DFT results

| crystal | symmetry | functional | N(E) within ~0.2 eV of EF [states/eV per atom] | average vF [10⁵ m/s] |
|---|---|---|---|---|
| InAuS2 | P3m1 | DFT (r2SCAN) | 0.160 | 3.881 |